DFT results

Within DFT (r2SCAN), In2CoNiSb2 in R3m (+1% biaxial strain in the (10-10) plane, other dimensions held) is found to have a density of states within about 0.2 eV of the Fermi level of 0.318 states/eV per atom, an energy relative to the unstrained cell of 2.730 meV/atom and a mean in-plane stress, positive in tension of 2.138 GPa.
WTiSi2 in P4mm (on the lattice of WMoSi2) was studied in DFT (r2SCAN), where its resistivity times mean free path, ρλ (in the basal plane) equals 8.570 10⁻¹⁶ Ω m² and its resistivity times mean free path, ρλ (along c) equals 24.85 10⁻¹⁶ Ω m².